formula & symmetry & case & method & remark & surface energy γ [J m⁻²] \\
\hline
CaAu2Al & R-3m & (11-20) surface, 6.7 Å film & rev-vdW-DF2 & doubtful: it includes the strain energy of another functional's geometry & 1.0 \\
Hf$_{4}$GaGeC$_{2}$ & P-6m2, #187 & (11-20) slab, 4.9 Å slab & GGA-PBEsol & - & 2.5 \\
Sn4SbP2 & R-3m & (10-11) surface, 10.5 Å film & GGA-PBEsol & - & 0.5 \\
CsPb$_{2}$F$_{5}$ & I4/mmm, #139 & (100) slab, 4.7 Å slab & r²SCAN & doubtful: the cells may differ in a second way, such as a distortion that only some of them made, so their differences needn't come from the stated change & 0.1 \\
Mo$_{4}$Rh$_{5}$Zn & P4/mmm, #123 & (110) slab, 5.8 Å slab & HSEsol & doubtful: it includes the strain energy of another functional's geometry & 3.2 \\
AgPSe & Pnma & (100) surface, 6.1 Å film & LDA & doubtful: it includes the strain energy of another functional's geometry & 0.3 \\
Co4Cu & I4/m & (100) surface, 8.2 Å film & MEAM (force field) & - & 1.9 \\
Fe3Pt2Ni & C2/m & (100) surface, 19.2 Å film & PET-OMat-S (machine-learned potential) & - & 1.5 \\
MnFe$_{2}$Ni$_{3}$ & Amm2, #38 & (110) slab, 6.1 Å slab & PET-OMat-S (machine-learned potential) & - & 2.4 \\
CoPd2 & I4/mmm & (001) surface, 22.2 Å film & MEAM (force field) & - & 1.9 \\
Ta$_{2}$Fe$_{3}$Co & P6$_{3}$/mmc, #194 & (10-10) slab, 4.1 Å slab & r²SCAN & - & 2.8 \\
VIrCuGa & F-43m, #216 & (110) slab, 18.9 Å slab & BEEF-vdW & doubtful: it includes the strain energy of another functional's geometry & 1.7 \\
BaScCuTe$_{3}$ & P2$_{1}$/m, #11 & (010) slab, 8.5 Å slab & r2SCAN+D3(BJ)-ATM+SOC & doubtful: it includes the strain energy of another functional's geometry & 0.6 \\
MgLa$_{2}$Pt$_{2}$Al$_{3}$ & Cm, #8 & (010) slab, 10.8 Å slab & GGA-PBEsol & - & 1.3 \\
SrLaGa$_{2}$ & P2$_{1}$/m, #11 & (010) slab, 10.8 Å slab & rMS-RPBEl & doubtful: it includes the strain energy of another functional's geometry & 0.8 \\
TiSiO4 & P-421m & (001) surface, 11.4 Å film & LDA & doubtful: it includes the strain energy of another functional's geometry & 2.5 \\
silver aluminium oxide & P6$_{3}$/mmc, #194 & (10-10) slab, 12.5 Å slab & SG4 & doubtful: it includes the strain energy of another functional's geometry & 1.0 \\
Sc$_{2}$HfCu & P4/mmm, #123 & (110) slab, 8.9 Å slab & GGA-PBEsol & - & 1.4 \\
Pd$_{5}$Ag$_{2}$ & C2/c, #15 & (001) slab, 10.7 Å slab & r2SCAN+rVV10 & - & 2.0 \\
Zn3Se2Te & I-4m2 & (100) surface, 6.1 Å film & r2SCAN+SOC & doubtful: it includes the strain energy of another functional's geometry & 0.4 \\
indium gallium zinc oxide & R3m, #160 & (11-20) slab, 8.3 Å slab & GGA-PBEsol & - & 1.1 \\
Ge$_{2}$STe & R3m, #160 & (11-20) slab, 6.0 Å slab & GGA-PBEsol & - & 0.4 \\
CuIn$_{2}$Sb$_{2}$ & P2$_{1}$/c, #14 & (001) slab, 5.6 Å slab & HISS+SOC & doubtful: it includes the strain energy of another functional's geometry & 0.3 \\
Sc$_{5}$Al$_{3}$ & P4/mmm, #123 & (110) slab, 11.0 Å slab & PET-OMAD-S (machine-learned potential) & - & 1.2 \\
SrCaAuAl & Amm2 & (110) surface, 10.9 Å film & r²SCAN & - & 0.7 \\
KNaTl$_{2}$O$_{2}$ & Cm, #8 & (010) slab, 7.1 Å slab & r2SCAN+D3(BJ)-ATM & - & 0.4 \\
Au$_{2}$CuIn & I4/mmm, #139 & (100) slab, 6.3 Å slab & PET-OMAD-S (machine-learned potential) & - & 1.0 \\
BaAgF$_{6}$ & C2/m, #12 & (010) slab, 11.5 Å slab & SevenNet-0 (machine-learned potential) & doubtful & 0.1 \\
Pd$_{6}$AuZn$_{2}$ & Fmmm, #69 & (010) slab, 10.9 Å slab & HSEsol & doubtful: it includes the strain energy of another functional's geometry & 1.7 \\
CaIr$_{2}$GaSi & P4/nmm, #129 & (100) slab, 8.2 Å slab & GGA-PBEsol & - & 1.7 \\
Pb2SSe & P4/nmm & (001) surface, 12.3 Å film & r²SCAN & - & 0.2 \\
Hf$_{3}$Au$_{2}$CuAl$_{3}$ & P-62m, #189 & (10-10) slab, 17.5 Å slab & GGA-PBEsol & - & 2.0 \\